Si(100) (2×1) reconstructed surface with every dimer atom capped by one H, reaction Si-H* + MoCp2H2 → Si-MoH(C5H5)2* + H2 (MoCp2H2 = bis(cyclopentadienyl)dihydridomolybdenum), 1.18 nm² cell | r2SCAN+rVV10 (remark: this method missed its lab check on barriers) | activation barrier (from the adsorbed state): 1.68 eV | transition-state energy (relative to the separated reactants): 1.19 eV